When the Σ37 (743)[-111] symmetric tilt grain boundary in CsCl-type NiAl is calculated with RPBE (remark: not checked against measurements; a lower structure may exist; may depend on the cell's size), the grain boundary energy is 0.800 J/m².

We ran r²SCAN on interstitial O in a stack of amorphous HfO2 between Ti3AlC(001) electrodes (1.8 Å from the electrode's outer plane at interface 2, 7.2×10¹³ per cm²) (remark: one site in one model; the oxide holds a little charge at the Fermi level; only its sign was checked against measurements) and found that its shift of the electron barrier (positive if the effective work function rises) is 0.10 eV.

We ran HSE on a F(N) center in hexagonal GaN (charge +2) and found that its distance from F to Ga (the 3 nearest Ga) is 2.18 Å, its stretching force constant between F and Ga (the 3 nearest Ga) is -0.5 eV/Å², its distance from F to Ga (the 4th nearest Ga) is 2.30 Å and its stretching force constant between F and Ga (the 4th nearest Ga) is -1.2 eV/Å².

We ran harmonic transition-state theory on rev-vdW-DF2 on the dissociation of CHCHCHCH* into CHCHCCH* and H* on Si-terminated hexagonal MoSi₂(101̄1) (remark: this method missed its lab check on barriers) and found that its log10 of the forward rate constant in s⁻¹ (200 °C) is 6.1, its log10 of the forward rate constant in s⁻¹ (300 °C) is 7.4, its log10 of the forward rate constant in s⁻¹ (400 °C) is 8.3 and its log10 of the backward rate constant in s⁻¹ (300 °C, per site at unit coverages) is 3.5.

We ran r2SCAN+rVV10//rev-vdW-DF2 on adsorbed BOCH(CH₂N(CH₃)₂)(CH₃) on the (111) surface of copper (remark: the same calculation in rev-vdW-DF2 missed its lab check) and found that its formation energy (against BH3(g), H2O(g), CH4(g), NH3(g) and H2(g)) is 2.75 eV.

When gaseous InC11H31OSi3, the monomer of In2(CH2SiMe3)4(OSiMe3)2 (CH2SiMe3 has SMILES C[Si](C)(C)[CH2-]) (from the crystal with space group P-1, 2 formula units per primitive cell) is calculated with rev-vdW-DF2, the dipole moment is 2.65 D.

We ran RPBE//r2SCAN+rVV10 on the etch reaction 1/2 Ga2O3(s) + 3 HCl(g) + 2 CO(g) → GaCl3(CO)2(g) + 1.5 H2O(g) of crystalline Ga₂O₃ (C2/m) (remark: only r2SCAN+rVV10 has a lab check's verdict) and found that its overall reaction energy per atom removed is -1.15 eV.

When rutile-type TiO₂ with 2 substitutional La on the Ti sublattice and 1 vacancy on the O sublattice per 8-formula-unit cell (lowest arrangement found, (101) film clamped to the lattice of MoO2, space group P1, the ideal rutile cell's axes, single domain at 0 K and fixed strain) is calculated with DFT-LDA (remark: the same calculation in r2SCAN+rVV10 missed its lab check; the rutile cell is probably only metastable; the rutile cell is partly reconstructed; for one orientation of the dopants; undoped rutile TiO2 comes out much too soft), the lowest principal static permittivity is 14.7, the middle principal static permittivity is 22.7 and the highest principal static permittivity is 28.2.

When the gas-phase dissociative ionization e⁻ + ZrCl3(Me-amd) → ZrCl2(Me-amd)⁺ + Cl + 2 e⁻ (Me-amd: N,N'-dimethylacetamidinato) is calculated with r2SCAN-D4//ωB97X-D3(BJ) (remark: not checked against measurements), the thermochemical threshold energy at 0 K is 10.60 eV.

We ran RPBE on a Ga(Mo) center in Mo (Im3̄m) (remark: the same calculation in PBEsol missed its lab check) and found that its isotropic principal value of the elastic dipole (positive if it expands the crystal) is -1.5 eV.

We ran r²SCAN on near-interface V_N, Si₃N₄ on the polar faces of Al₀.₂₅Ga₀.₇₅N (1.4 Å into the Al0.25Ga0.75N from interface 1, the metal face, (0001), of Al0.25Ga0.75N against Si3N4, total charge +1, reaction: the N vacancy + H2 → 2 H on its cations) (remark: one path at one site in one model; the start was held apart, and is no minimum; a doubtful saddle; no saddle lies above both ends; not checked against measurements) and found that its forward barrier is 0.00 eV.

We ran transition-state theory on PBEsol with r2SCAN+rVV10's prefactor on a single Ir adatom at an A-type step on Ir(111) with 50% Ti in the edge row, at every other site (remark: the same calculation in r2SCAN+rVV10 missed its lab check on barriers; the added element's arrangement is assumed) and found that its rate per path of hopping along the step's foot (25 °C) is 3e-12 s⁻¹, its rate per path of hopping along the step's foot (100 °C) is 2.2e-07 s⁻¹, its rate per path of hopping along the step's foot (250 °C) is 0.078 s⁻¹ and its rate per path of hopping along the step's foot (400 °C) is 92 s⁻¹.

We ran GGA-PBEsol on Ge-doped polar orthorhombic Hf₀.₅Zr₀.₅O₂ (Pca2₁) with Ge on 6.25% of cation sites (clamped to the polar phase's (111) plane at -1% biaxial strain, in its own lowest orientation, one quasi-random Hf15Zr15Ge2O64 cell) (remark: not checked against measurements) and found that its shortest edge of the pseudocubic cell is 4.990 Å, its middle edge of the pseudocubic cell is 5.024 Å and its longest edge of the pseudocubic cell is 5.250 Å.

We ran r2SCAN+rVV10 on Pca2₁ ZrO₂ with Y on 3.12% and Nb on 3.12% of the cation sites (stress-free, one quasi-random Zr30YNbO64 cell) and found that its mean Bader charge of Y is 2.25 e, its mean Bader charge of Zr is 2.69 e, its mean Bader charge of Nb is 2.88 e and its mean Bader charge of O is -1.34 e.

When a Sb(Mo) center in 3R-MoS₂ (R3m) is calculated with r2SCAN+rVV10, the unpaired electrons (charge 0) is 1, the unpaired electrons (charge -1) is 0.0 and the local moment on the Sb atom (charge 0, in its PAW sphere) is 0.01 μB.

When a La(Zr) center in HfZrO₄ (Pc) (polar orthorhombic phase, Hf and Zr in alternate (001) planes, charge 0, spin 1/2, about C1 symmetry, nucleus: La with 8 O at 2.30 to 2.94 Å, part of the defect, 2.32 Å from the atom with the most spin) is calculated with DD-PBE0 on HSE06 geometries (remark: a lower, rearranged state exists), the net spin on the atom (in its Voronoi cell) is 0.032 electrons.

When an In atom (neighbours O at 2.12, 2.17, 2.21, 2.32 and 2.35 Å; H at 1.87 Å; nearest metal Zn at 3.04 Å; 1.87 Å from the defect) at an O vacancy holding one H (charge 0; as H on metal; the missing O was bonded to 1 In, 1 Ga and 1 Zn; nearest metals In at 1.9 Å, Zn at 2.0 Å, Ga at 2.3 Å, In at 2.8 Å and In at 3.5 Å) in a-InGaZnO₄ is calculated with r²SCAN (remark: not checked against measurements; a learned potential made the glass; it may ionize in a larger cell; this method's Ga and In couplings were 30 to 70% too small in two measured radicals; the isotropic part lacks core polarization; this form is never the stable one in HSE06), the isotropic ¹¹⁵In hyperfine coupling is 641 MHz, the principal ¹¹⁵In hyperfine value (smallest in size) is 616 MHz, the principal ¹¹⁵In hyperfine value (middle in size) is 617 MHz and the principal ¹¹⁵In hyperfine value (largest in size) is 690 MHz.

We ran PBEsol on HSE06 geometries on a Sn(Si)-Cᵢ pair in diamond cubic Si (Fd3̄m) (charge +1, spin 1/2, about Cs symmetry, nucleus: Si with 4 Si at 2.31 to 2.36 Å, 3.39 Å from the atom with the most spin, mean of 2 alike) (remark: sensitive to the k-mesh) and found that its net spin on the atom (in its Voronoi cell) is 0.015 electrons.

We ran DD-PBE0 on r2SCAN+rVV10 geometries on a SrTiO₃–SrZrO₃ perovskite superlattice with (001) orientation (1 and 1 cation planes in turn, stress-free, space group Pc) (remark: not checked against measurements) and found that its computed band gap is 4.34 eV.

We ran RPBE//rev-vdW-DF2 on the reaction CH2* + O* → CH* + OH* on Co(0001) (remark: not checked against measurements) and found that its reaction energy (each species adsorbed separately) is -0.07 eV.

When the aqueous conversion of [TiO(HPO4)(H2O)4] (distorted octahedral, singlet, ligand bound by 1 phosphoryl O, protonated at phosphoryl O) to [Ti(H2PO4)(OH)3(H2O)2] (octahedral, singlet, ligand bound by 1 phosphoryl O, protonated at phosphoryl O ×2) (balanced by liquid water; ligand, in any protonation state: phosphate) is calculated with r2SCAN-D4/SMD//B3LYP-D4 with no outer waters (remark: not checked against measurements), the standard Gibbs energy change at 25 °C is -12.5 kJ/mol.

We ran ωB97M(2)//PBE0-D3(BJ) on the gas-phase reaction TeH(iPr) → TeH2 + propene (remark: not checked against measurements) and found that its reaction enthalpy at 298 K is 89.0 kJ/mol.

We ran ωB97X-D3(BJ) on gaseous AlCl⁻ (doublet, anion of: aluminium monochloride) (remark: more diffuse functions might bind the anion more) and found that its Al-Cl distance is 2.279 Å.

When the reaction Hf* + 4 F* + HBr(g) → Hf vacancy + HfF3Br(g) + HF(g) at a top Hf atom (originally bonded to 5 F and 1 O) on amorphous-phase HfO₂, θ(F) = 6.7 nm⁻² (1.19 nm² cell) is calculated with ωB97M-V//r2SCAN+rVV10 (remark: r2SCAN+rVV10 missed its lab check on which materials etch; one patch of a glass that a learned potential made; the surface is metastable, as it has a lower form), the overall reaction energy per atom removed is 4.67 eV.